First-principles data

Crystal, Case, Theory, Remark, Result
Si–N bond cleavage in the silicon nitride cluster model SiF3-NHSiH3 by F⁻ with NH4⁺ in aqueous solution, "associative reaction path, 1 M etchant as a preformed complex, 3 added explicit waters", ωB97M-V/SMD//B3LYP-D4, this method missed its lab check, "G(reactant complex) − G(separated reactants) at 25 °C 17.5 kJ/mol; first transition-state free energy referenced to the reactants at infinite separation (silicon–fluorine bond formation, 25 °C) 18.1 kJ/mol; G(first intermediate, adduct) − G(separated reactants) at 25 °C -34.1 kJ/mol; G_rel of intermediate 2 (adduct, 25 °C, reference: reactants at infinite separation) 2.0 kJ/mol; ΔG(TS3, H transfer) vs. separated reactants at 25 °C 3.2 kJ/mol; Gibbs free energy of the third intermediate (adduct) relative to the separated reactants at 25 °C -30.0 kJ/mol"
the aqueous cleavage of the Ta-N bond of TaO(OH)2-NHTaO(OH)2 (a cluster model of the oxidised surface of a nitride of Ta) by water, "3 further explicit waters, in pure water, hydrolysis", r2SCAN-D4/SMD//B3LYP-D4, "this method missed its lab check; includes the metal's uptake of water; the metal may hold too few waters; forms with a further bridge, which can be much lower, were left out", "G(reactant complex) − G(separated reactants) at 25 °C -111.1 kJ/mol; ΔG‡ (Ta–N cleavage, 25 °C, vs. separated reactants) -69.4 kJ/mol; Gibbs free energy of the product complex relative to the separated reactants at 25 °C -133.1 kJ/mol"
"Ti(OH)2F–OTi(OH)3 + H3O⁺(aq) (Ti–O acid hydrolysis, TiO2 cluster model)", "reactants plus 3 explicit H2O, etchant conc. 1 M, hydrolysis route", r2SCAN-D4/SMD//B3LYP-D4, "this method missed its lab check; includes the metal's uptake of water; the metal may hold too few waters; forms with a further bridge, which can be much lower, were left out", "G(reactant complex) − G(separated reactants) at 25 °C -4.7 kJ/mol; ΔG‡ (Ti–O cleavage, 25 °C, vs. separated reactants) 29.1 kJ/mol; Gibbs free energy of the product complex relative to the separated reactants at 25 °C 24.9 kJ/mol"
"Si–C bond scission in SiF3-CH3, a molecular model of low-k organosilicate glass, via acidic hydrolysis with H3O⁺ in water", "explicit solvation by 4 further H2O, 1 mol dm⁻³ etchant, by an associative mechanism", PBE0-D3(BJ)/SMD//B3LYP-D4, "this method missed its lab check; probably too high, as the hydronium must stay beside the bond", "G(reactant complex) − G(separated reactants) at 25 °C 31.0 kJ/mol; Gibbs energy of activation for TS1 measured from the separated reactants (Si-O formation and H transfer, 25 °C) 74.5 kJ/mol; free energy of the adduct intermediate relative to the isolated reactants at 25 °C 68.8 kJ/mol; Gibbs energy of the second transition state relative to the separated reactants (Si-O forms, Si-C breaks and H transfer, 25 °C) 164.9 kJ/mol; Gibbs free energy of the product complex relative to the separated reactants at 25 °C -36.1 kJ/mol"